Computed values

IrAlSi (#38) by DFT-r2SCAN → formation energy -0.66 eV per atom